{"compound": "LuRu2P2", "space_group": "I4/mmm, No. 139", "method": "DFT-r2SCAN", "net spin moment [μ_B/atom]": 0.00}
{"compound": "Tl2Ti2F9", "space_group": "P1, No. 1", "method": "r2SCAN+U", "net spin moment [μ_B/atom]": 0.08}
{"compound": "LiV2F6", "space_group": "P42/mnm", "method": "DFT-r2SCAN", "net spin moment [μ_B/atom]": 0.56}
{"compound": "Li2Mn3Fe2O10", "space_group": "Cm, No. 8", "method": "r2SCAN+U", "net spin moment [μ_B/atom]": 0.00}
{"compound": "Gd3CdC", "space_group": "Pm-3m, No. 221", "method": "DFT-r2SCAN", "net spin moment [μ_B/atom]": 4.52}
{"compound": "NaMo2O4", "space_group": "P-1, No. 2", "method": "r2SCAN+U", "net spin moment [μ_B/atom]": 0.00}
{"compound": "Rb2ZrSe3", "space_group": "Cmcm, No. 63", "method": "DFT-PBE", "net spin moment [μ_B/atom]": 0.00}
{"compound": "LiNbN2", "space_group": "P3, No. 143", "method": "DFT-r2SCAN", "net spin moment [μ_B/atom]": 0.00}
{"compound": "monoclinic nickel diphosphide", "method": "r2SCANh", "net spin moment [μ_B/atom]": 0.00}
{"compound": "FeScF6", "space_group": "R-3, No. 148", "method": "r2SCAN+U", "net spin moment [μ_B/atom]": 0.00}
{"compound": "KBe4SbO7", "space_group": "F-43m, No. 216", "method": "DFT-r2SCAN", "net spin moment [μ_B/atom]": 0.00}
{"compound": "Pb7S2Br10", "space_group": "Pm, No. 6", "method": "r2SCAN+rVV10", "net spin moment [μ_B/atom]": 0.00}
{"compound": "Ba2Ag2W3O12", "space_group": "P1", "method": "DFT-r2SCAN", "net spin moment [μ_B/atom]": 0.00}
{"compound": "Cd3BeS4", "space_group": "I-42m, No. 121", "method": "r2SCANh", "net spin moment [μ_B/atom]": 0.00}
{"compound": "TlCuSe", "space_group": "P4/nmm, No. 129", "method": "DFT-r2SCAN", "net spin moment [μ_B/atom]": 0.00}
{"compound": "Eu2MgAg", "space_group": "Amm2, No. 38", "method": "DFT-PBE", "net spin moment [μ_B/atom]": 0.00}
{"compound": "L10 Ni2FeGa", "space_group": "I4/mmm, No. 139", "method": "DFT-PBE", "net spin moment [μ_B/atom]": 0.83, "measured": "Ni2FeGa (orthorhombic martensite): saturation moment per atom 0.792 μB (5 K)"}
{"compound": "NbRhGe", "space_group": "Pnma, No. 62", "method": "DFT-r2SCAN", "net spin moment [μ_B/atom]": 0.00}
{"compound": "LiAgGaF6", "space_group": "C2/c, No. 15", "method": "DFT-r2SCAN", "net spin moment [μ_B/atom]": 0.00}
{"compound": "LiPrPtSn", "space_group": "Cmc21, No. 36", "method": "DFT-r2SCAN", "remark": "4f moments left out", "net spin moment [μ_B/atom]": 0.00}
{"compound": "TlAg2PSe4", "space_group": "I-42m, No. 121", "method": "r2SCAN+rVV10", "net spin moment [μ_B/atom]": 0.00}
{"compound": "CaEu3Cl4F4", "space_group": "P4mm", "method": "DFT-r2SCAN", "remark": "the magnetic order is undecided", "net spin moment [μ_B/atom]": 1.75}
{"compound": "ThAl", "space_group": "Cmcm, No. 63", "method": "DFT-r2SCAN", "remark": "the magnetic order is undecided", "net spin moment [μ_B/atom]": 0.23}
{"compound": "Li3Bi", "space_group": "P6/mmm", "method": "DFT-r2SCAN", "net spin moment [μ_B/atom]": 0.00}
{"compound": "orthorhombic thallium fluoride", "space_group": "Pbcm, No. 57", "method": "DFT-r2SCAN", "net spin moment [μ_B/atom]": 0.00}
{"compound": "ordered aeschynite-type YFeWO6", "method": "r2SCAN+U", "net spin moment [μ_B/atom]": 0.00}
{"compound": "CsMo2O3(PO4)2", "space_group": "P21/c, No. 14", "method": "r2SCAN+U", "net spin moment [μ_B/atom]": 0.00}
{"compound": "Mn2Th3N6", "space_group": "I4/mmm, No. 139", "method": "DFT-r2SCAN", "net spin moment [μ_B/atom]": 0.00}
{"compound": "Rb2VRh3As4", "space_group": "Cmme, No. 67", "method": "DFT-PBEsol", "remark": "the magnetic order is undecided", "net spin moment [μ_B/atom]": 0.00}
{"compound": "Li2CoS2", "space_group": "F-43m, No. 216", "method": "DFT-r2SCAN", "net spin moment [μ_B/atom]": 0.00}
{"compound": "Cs2BiTaO6", "space_group": "Fm-3m, No. 225", "method": "r2SCAN+rVV10", "net spin moment [μ_B/atom]": 0.00}
{"compound": "AgBiSe2", "space_group": "Pnma", "method": "r2SCAN+D4", "net spin moment [μ_B/atom]": 0.00}